{"compound": "BN (boron nitride)", "system": "nanosheet", "method": "PBEsol+D3(BJ)", "mean in-plane Young's modulus of the sheet [N/m]": 277.7}